{"formula": "(010)-oriented CoNiCu surface", "sg": "Imm2", "case": "7.2 Å thick film", "xc": "r2SCAN", "density of states within about 0.2 eV of the Fermi level [states/eV per atom]": 0.764, "spin polarisation near the Fermi level [%]": -58.67, "largest spin moment on one atom [μB]": 2.036}
{"formula": "Y₂Ru₃Ni", "sg": "R3̄m", "case": "neutral Ni-site vacancy, supercell size: 24 atoms, reference: pure elements", "xc": "PBEsol", "formation energy [eV]": 2.27}
{"formula": "TaAs", "sg": "P6̄m2", "case": "As-site C, +1.5% equibiaxial strain parallel to (0001), C doping level 25%", "xc": "PBE", "density of states within about 0.4 eV of the Fermi level [states/eV per atom]": 0.452}
{"formula": "Nb2S5", "sg": "Pmmn", "case": "(010) surface, 22.6 Å film", "xc": "r2SCAN", "work function [eV]": 5.56}
{"formula": "HfSeTe", "sg": "P3m1", "xc": "LDA", "volume [Å³/atom]": 25.3}
{"formula": "ordered SnS₀.₂₅Se₁.₇₅", "sg": "P3m1", "case": "Se-site I (site 5 of 7), sublattice concentration 1/21", "xc": "optB88-vdW", "remark": "doubtful", "net spin moment of the cell [μB]": 0.001, "largest spin moment on one atom [μB]": 0.000}
{"formula": "NbWSe₂Te₂", "sg": "P3m1", "case": "Se-site As (next to 3 Nb), 12.5% As substitution", "xc": "rev-vdW-DF2", "lattice constant a [Å]": 3.485, "lattice constant c [Å]": 13.43, "mean distance from the doped site to its 3 nearest neighbours [Å]": 2.557, "change in volume per atom [%]": -0.052}
{"formula": "Ir₅CoAl₆", "sg": "Cmmm", "xc": "r2SCAN", "density of states within about 0.4 eV of the Fermi level [states/eV per atom]": 0.191, "spin polarisation near the Fermi level [%]": 36.11, "largest spin moment on one atom [μB]": 1.160}